{"formula": "Zn(C2H5)2* → Zn(C2H5)* + C2H5* on Mo(110) precovered with 10.7 F atoms/nm²", "case": "1.12 nm² cell", "xc": "RPBE//rev-vdW-DF2", "remark": "the layer rearranges into a higher form than its reference, and a lower one may exist; an adsorbed state may be short-lived; the layer has a lower arrangement that the search missed; no saddle, as the path falls straight to the products", "energy of the proposed path's top above the adsorbed reactant [eV]": 0.21}